DFT results

[PBE0-D3(BJ)/SMD//B3LYP-D4] aqueous Si–O bond-breaking reaction between H2O and SiF3-OGe(OH)3 (a molecular model of the oxide of SiGe), associative pathway in pure water, 3 extra explicit H2O (remark: this method missed its lab check): G_rel of the 3rd intermediate (adduct, T = 25 °C, zero at isolated reactants) = 16.6 kJ mol⁻¹, free energy of the Si–O bond-breaking transition state TS4 relative to the isolated reactants at 25 °C = 27.6 kJ mol⁻¹, Gibbs energy ΔG of the post-reactive complex relative to the reactants at infinite separation (25 °C) = 8.4 kJ mol⁻¹
[ωB97M-V/SMD//B3LYP-D4] Si–N bond scission in Si(NH2)3-NHBH2, a molecular model of SiBN, via acidic hydrolysis with H3O⁺ in water, associative attack at 1 molar etchant, with 3 more water molecules included explicitly (remark: this method missed its lab check): G_rel of the 3rd intermediate (adduct, T = 25 °C, zero at isolated reactants) = -103.0 kJ mol⁻¹, Gibbs energy of the fourth transition state relative to the separated reactants (Si-N breaks and 3 H transfers, 25 °C) = 18.7 kJ/mol, Gibbs energy ΔG of the post-reactive complex relative to the reactants at infinite separation (25 °C) = -123.2 kJ mol⁻¹
[r2SCAN-D4/SMD//B3LYP-D4] the aqueous cleavage of the Si-N bond of Si(NH2)2-NH in the ring Si(NH2)2NH(SiH2NH) (a cluster model of silicon nitride) by water (helped by H3PO4), 3 further explicit waters, etchant at 1 mol/L, associative path (remark: this method missed its lab check): G_rel of the 3rd intermediate (adduct, T = 25 °C, zero at isolated reactants) = -75.7 kJ mol⁻¹, Gibbs energy of the fourth transition state relative to the separated reactants (Si-O forms and H transfer, 25 °C) = -38.2 kJ/mol, relative Gibbs energy of intermediate 4 (adduct, 25 °C, separated reactants taken as zero) = -113.4 kJ mol⁻¹, free energy of TS5 (Si-O bond breaking) at 25 °C with respect to the separated reactants = -29.5 kJ mol⁻¹, G(fifth intermediate, adduct) − G(separated reactants) at 25 °C = -89.1 kJ mol⁻¹, ΔG‡ of the Si-N bond-breaking transition state TS6 with respect to the separated reactants at 25 °C = -80.7 kJ mol⁻¹
[LC-ωPBE-D3(BJ)/SMD//B3LYP-D4] HF2⁻-mediated Ge–Si bond scission in the SiGe model cluster Ge(OH)2F-SiH3 in water, associative attack at 1 molar etchant, with 3 more water molecules included explicitly (remark: this method missed its lab check): ΔG(isolated reactants → IM3) at 25 °C (bond broken and new group on the center in IM3) = 154.0 kJ mol⁻¹, Gibbs free energy of the fourth transition state (2 H transfers) relative to the separated reactants at 25 °C = 155.1 kJ mol⁻¹, Gibbs energy ΔG of the post-reactive complex relative to the reactants at infinite separation (25 °C) = -17.9 kJ mol⁻¹
[ωB97M-V/C-PCM//B3LYP-D4] aqueous cleavage of the Sn-O bond of Sn(CH3)(OH)2-OSn(OH)2CH3 (a cluster model of a tin-oxo resist) by HF2⁻ with NH4⁺, via initial addition of the incoming ligand to the metal, 1 M etchant as a preformed complex, 3 added explicit waters (remark: this method missed its lab check; includes the metal's uptake of water; the metal may hold too few waters; forms with a further bridge, which can be much lower, were left out): Gibbs free energy of the third intermediate (bond intact, new non-water ligand on the metal) relative to the separated reactants at 25 °C = -60.6 kJ mol⁻¹, free energy of the Sn–O bond-breaking transition state TS4 relative to the isolated reactants at 25 °C = -28.9 kJ mol⁻¹, Gibbs energy ΔG of the post-reactive complex relative to the reactants at infinite separation (25 °C) = -43.9 kJ mol⁻¹
[LC-ωPBE-D3(BJ)/SMD//B3LYP-D4] H3PO4-assisted hydrolysis of the Si–O bond in the SiO2 cluster model Si(OSiH3)2(OCH3)-OSiH3 in aqueous solution, associative attack at 1 molar etchant, with 3 more water molecules included explicitly (remark: this method missed its lab check): G_rel of the 3rd intermediate (adduct, T = 25 °C, zero at isolated reactants) = 62.3 kJ mol⁻¹, Gibbs energy of the fourth transition state relative to the separated reactants (Si-O breaks and 3 H transfers, 25 °C) = 99.0 kJ/mol, Gibbs energy ΔG of the post-reactive complex relative to the reactants at infinite separation (25 °C) = 38.2 kJ mol⁻¹
[ωB97M-V/C-PCM//B3LYP-D4] Si–O bond scission by HF2⁻(aq) in the As-doped oxide cluster model SiF3-OAs(OH)2, associative attack at 1 molar etchant, with 3 more water molecules included explicitly (remark: this method missed its lab check): G_rel of the 3rd intermediate (adduct, T = 25 °C, zero at isolated reactants) = -27.2 kJ mol⁻¹, Gibbs energy of the fourth transition state relative to the separated reactants (Si-F forms and H transfer, 25 °C) = -8.9 kJ/mol, relative Gibbs energy of intermediate 4 (adduct, 25 °C, separated reactants taken as zero) = -27.5 kJ mol⁻¹, G(fifth intermediate, adduct) − G(separated reactants) at 25 °C = -45.9 kJ mol⁻¹, ΔG‡ of the Si-O bond-breaking transition state TS6 with respect to the separated reactants at 25 °C = -23.3 kJ mol⁻¹, Gibbs energy ΔG of the post-reactive complex relative to the reactants at infinite separation (25 °C) = -50.5 kJ mol⁻¹
[LC-ωPBE-D3(BJ)/SMD//B3LYP-D4] rupture of the Si–N bond of Si(NH2)3-NH2 (a molecular model of silicon nitride) by a water molecule aided by the H2PO4⁻ anion under aqueous conditions, associative attack at 1 molar etchant, with 3 more water molecules included explicitly (remark: this method missed its lab check): G_rel of the 3rd intermediate (adduct, T = 25 °C, zero at isolated reactants) = 1.8 kJ mol⁻¹, relative Gibbs energy of intermediate 4 (adduct, 25 °C, separated reactants taken as zero) = 3.1 kJ mol⁻¹, G(fifth intermediate, adduct) − G(separated reactants) at 25 °C = -14.7 kJ mol⁻¹, INT6 adduct free energy at 25 °C referenced to infinitely separated reactants = -68.6 kJ mol⁻¹, Gibbs energy of the sixth transition state relative to the separated reactants (Si-O breaks and H transfer, 25 °C) = -4.4 kJ/mol, Gibbs free energy of intermediate 7 (adduct) relative to the separated reactants at 25 °C = -61.9 kJ mol⁻¹
[r2SCAN-D4/SMD//B3LYP-D4] Si-N bond breaking by HF (aqueous, SiO_xN_y cluster model Si(OSiH3)2(NH2)-NHSiH3), associative attack at 1 molar etchant, with 3 more water molecules included explicitly (remark: this method missed its lab check): G_rel of the 3rd intermediate (adduct, T = 25 °C, zero at isolated reactants) = -44.8 kJ mol⁻¹, free energy of the Si–N bond-breaking transition state TS4 relative to the isolated reactants at 25 °C = -29.6 kJ mol⁻¹, Gibbs energy ΔG of the post-reactive complex relative to the reactants at infinite separation (25 °C) = -72.5 kJ mol⁻¹
[PBE0-D3(BJ)/SMD//B3LYP-D4] HF2⁻-mediated Ge–Sn bond scission in the GeSn model cluster Ge(OH)3-SnH3 in water, associative attack at 1 molar etchant, with 3 more water molecules included explicitly (remark: this method missed its lab check): ΔG(isolated reactants → IM3) at 25 °C (bond broken and new group on the center in IM3) = 86.6 kJ mol⁻¹, Gibbs free energy of the fourth transition state (2 H transfers) relative to the separated reactants at 25 °C = 98.8 kJ mol⁻¹, Gibbs energy ΔG of the post-reactive complex relative to the reactants at infinite separation (25 °C) = 18.9 kJ mol⁻¹
[ωB97M-V/C-PCM//B3LYP-D4] aqueous cleavage of the Si-O bond of Si(OSiH3)F2-OSiH3 (a cluster model of SiO2) by water (helped by acetic acid), associative attack at 1 molar etchant, with 3 more water molecules included explicitly (remark: this method missed its lab check): G_rel of the 3rd intermediate (adduct, T = 25 °C, zero at isolated reactants) = 49.7 kJ mol⁻¹, free energy of the Si–O bond-breaking transition state TS4 relative to the isolated reactants at 25 °C = 51.2 kJ mol⁻¹, Gibbs energy ΔG of the post-reactive complex relative to the reactants at infinite separation (25 °C) = 41.2 kJ mol⁻¹
[LC-ωPBE-D3(BJ)/SMD//B3LYP-D4] hydrolysis of SiF3-OSi(NH2)3 (a SiON cluster model) at the Si-O bond by liquid water, associative pathway in pure water, 3 extra explicit H2O (remark: this method missed its lab check): G_rel of the 3rd intermediate (adduct, T = 25 °C, zero at isolated reactants) = 18.9 kJ mol⁻¹, free energy of the Si–O bond-breaking transition state TS4 relative to the isolated reactants at 25 °C = 25.7 kJ mol⁻¹, Gibbs energy ΔG of the post-reactive complex relative to the reactants at infinite separation (25 °C) = -30.8 kJ mol⁻¹
[PBE0-D3(BJ)/SMD//B3LYP-D4] the aqueous cleavage of the Sn-O bond of Sn(OH)3-OGa(OH)2(H2O) (a cluster model of an oxide of In, Ga, Zn or Sn, such as IGZO or ITO) by H2O2 (keeping its O-O bond), 3 further explicit waters, etchant at 1 mol/L, a path on which the metal first binds the new group (remark: this method missed its lab check; includes the metal's uptake of water; the metal may hold too few waters; forms with a further bridge, which can be much lower, were left out): Gibbs free energy of the third intermediate (bond intact, new non-water ligand on the metal) relative to the separated reactants at 25 °C = -14.7 kJ mol⁻¹, free energy of the Sn–O bond-breaking transition state TS4 relative to the isolated reactants at 25 °C = -16.0 kJ mol⁻¹, Gibbs energy ΔG of the post-reactive complex relative to the reactants at infinite separation (25 °C) = -26.0 kJ mol⁻¹
[r2SCAN-D4/SMD//B3LYP-D4] the aqueous cleavage of the Si-O bond of Si(OSi(OH)3)F2-OSi(OH)3 (a cluster model of SiO2) by F⁻, 3 further explicit waters, etchant at 1 mol/L, associative path (remark: this method missed its lab check): G_rel of the 3rd intermediate (adduct, T = 25 °C, zero at isolated reactants) = 19.7 kJ mol⁻¹, relative Gibbs energy of intermediate 4 (adduct, 25 °C, separated reactants taken as zero) = 16.4 kJ mol⁻¹, G(fifth intermediate, adduct) − G(separated reactants) at 25 °C = 15.7 kJ mol⁻¹, Gibbs energy ΔG of the post-reactive complex relative to the reactants at infinite separation (25 °C) = -17.2 kJ mol⁻¹
[r2SCAN-D4/SMD//B3LYP-D4] HF2⁻-mediated Si–O bond scission in the SiO2 model cluster Si(OH)F2-OSiH3 in water, associative attack at 1 molar etchant, with 2 more water molecules included explicitly (remark: this method missed its lab check): G_rel of the 3rd intermediate (adduct, T = 25 °C, zero at isolated reactants) = -6.0 kJ mol⁻¹, free energy of the Si–O bond-breaking transition state TS4 relative to the isolated reactants at 25 °C = -0.9 kJ mol⁻¹, Gibbs energy ΔG of the post-reactive complex relative to the reactants at infinite separation (25 °C) = -20.3 kJ mol⁻¹
[r2SCAN-D4/SMD//B3LYP-D4] Si-N bond breaking by H2O (HF-assisted, aqueous, Si3N4 cluster model SiF3-N(SiH3)2), associative attack at 1 molar etchant, with 3 more water molecules included explicitly (remark: this method missed its lab check; a structure keeps a stray imaginary mode): G_rel of the 3rd intermediate (adduct, T = 25 °C, zero at isolated reactants) = -30.5 kJ mol⁻¹
[ωB97M-V/SMD//B3LYP-D4] the aqueous cleavage of the Si-Si bond of SiH2(OH)-Si(OH)3 (a cluster model of silicon) by HF2⁻, 3 further explicit waters, etchant at 1 mol/L, associative path (remark: this method missed its lab check): ΔG(isolated reactants → IM3) at 25 °C (bond broken and new group on the center in IM3) = 51.7 kJ mol⁻¹, Gibbs energy of the fourth intermediate relative to the separated reactants (with the bond broken and a new group on the center, 25 °C) = 45.4 kJ/mol, ΔG(TS5) vs. separated reactants (2 H transfers, 25 °C) = 53.1 kJ mol⁻¹, Gibbs energy ΔG of the post-reactive complex relative to the reactants at infinite separation (25 °C) = -147.7 kJ mol⁻¹
[r2SCAN-D4/SMD//B3LYP-D4] H2SO4-assisted hydrolysis of the Si–O bond in the SiO2 cluster model Si(OH)2F-OSi(OH)3 in aqueous solution, 3 additional explicit water molecules, 1 M preassociated etchant, associative pathway (remark: this method missed its lab check): G_rel of the 3rd intermediate (adduct, T = 25 °C, zero at isolated reactants) = 47.7 kJ mol⁻¹, free energy of the Si–O bond-breaking transition state TS4 relative to the isolated reactants at 25 °C = 52.3 kJ mol⁻¹, Gibbs energy ΔG of the post-reactive complex relative to the reactants at infinite separation (25 °C) = 22.3 kJ mol⁻¹
[ωB97M-V/C-PCM//B3LYP-D4] the aqueous cleavage of the Si-O bond of Si(OH)3-OTi(OH)3 (a cluster model of a silicate of Ti) by HF with H3O⁺, 3 further explicit waters, etchant at 1 mol/L, its parts already together, associative path (remark: this method missed its lab check; includes the metal's uptake of water; the metal may hold too few waters; forms with a further bridge, which can be much lower, were left out): G_rel of the 3rd intermediate (adduct, T = 25 °C, zero at isolated reactants) = 11.5 kJ mol⁻¹, ΔG(separated reactants → TS4) at 25 °C (H transfer with Si–O bond breaking) = 52.9 kJ mol⁻¹, Gibbs energy ΔG of the post-reactive complex relative to the reactants at infinite separation (25 °C) = -0.2 kJ mol⁻¹
[LC-ωPBE-D3(BJ)/SMD//B3LYP-D4] Ge–N bond-breaking reaction of Ge(OH)3-NH2 (a cluster representing an oxidized germanium nitride surface) with F⁻ in water, associative attack at 1 molar etchant, with 3 more water molecules included explicitly (remark: this method missed its lab check): G_rel of the 3rd intermediate (adduct, T = 25 °C, zero at isolated reactants) = 28.6 kJ mol⁻¹, free energy of the Ge–N bond-breaking transition state TS4 relative to the isolated reactants at 25 °C = 46.1 kJ mol⁻¹, Gibbs energy ΔG of the post-reactive complex relative to the reactants at infinite separation (25 °C) = -0.2 kJ mol⁻¹
[ωB97M-V/C-PCM//B3LYP-D4] aqueous cleavage of the Si-O bond of SiF2-O in the ring SiF2O(SiH2O)3 (a cluster model of SiO2) by acid hydrolysis with H3O⁺, associative attack at 1 molar etchant, with 3 more water molecules included explicitly (remark: this method missed its lab check; probably too high, as the hydronium must stay beside the bond): G_rel of the 3rd intermediate (adduct, T = 25 °C, zero at isolated reactants) = 88.9 kJ mol⁻¹, Gibbs energy ΔG of the post-reactive complex relative to the reactants at infinite separation (25 °C) = 68.9 kJ mol⁻¹
[ωB97M-V/SMD//B3LYP-D4] Mo–O bond-breaking reaction with two HF in aqueous etching of MoO3, modeled by the MoO2(OH)-OMoO2OH cluster, via initial addition of the incoming ligand to the metal, 1 M etchant as a preformed complex, 3 added explicit waters (remark: this method missed its lab check; includes the metal's uptake of water; the metal may hold too few waters; forms with a further bridge, which can be much lower, were left out): Gibbs free energy of the third intermediate (bond intact, new non-water ligand on the metal) relative to the separated reactants at 25 °C = -21.9 kJ mol⁻¹, Gibbs energy ΔG of the post-reactive complex relative to the reactants at infinite separation (25 °C) = 7.0 kJ mol⁻¹
[ωB97M-V/SMD//B3LYP-D4] Si-O cleavage by aqueous HF/CH3COOH in a SiF3-OSi(OH)3 cluster representing SiO2, 3 additional explicit water molecules, 1 M preassociated etchant, associative pathway (remark: this method missed its lab check): G_rel of the 3rd intermediate (adduct, T = 25 °C, zero at isolated reactants) = -0.9 kJ mol⁻¹, free energy of the Si–O bond-breaking transition state TS4 relative to the isolated reactants at 25 °C = 13.6 kJ mol⁻¹, Gibbs energy ΔG of the post-reactive complex relative to the reactants at infinite separation (25 °C) = 6.3 kJ mol⁻¹
[LC-ωPBE-D3(BJ)/SMD//B3LYP-D4] the aqueous cleavage of the Si-N bond of Si(NH2)3-NHSi(OH)3 (a cluster model of silicon nitride) by HF2⁻, 3 further explicit waters, etchant at 1 mol/L, associative path (remark: this method missed its lab check): G_rel of the 3rd intermediate (adduct, T = 25 °C, zero at isolated reactants) = -1.1 kJ mol⁻¹, free energy of the Si–N bond-breaking transition state TS4 relative to the isolated reactants at 25 °C = 6.3 kJ mol⁻¹, Gibbs energy ΔG of the post-reactive complex relative to the reactants at infinite separation (25 °C) = -49.6 kJ mol⁻¹